First-principles data

## Hf atom inserted into amorphous Cu50Zr50, relaxation started from the biggest holes in the network, averaged over sites
RPBE on r²SCAN geometries results
remark: not checked against measurements; a learned potential made the glass; other atoms move most in some hops
solution energy at the easiest hop's saddle (against bulk Hf): 1.70 eV

## Zr atom inserted into amorphous TaC, relaxation started from the biggest holes in the network, averaged over sites
DFT-r2SCAN results
remark: this method missed its lab check; a learned potential made the glass; an estimate, as the glass settled further at some sites; the glass settled further at some sites; single hops understate the barrier to diffusion
solution energy at the easiest hop's saddle (against bulk Zr): 0.82 eV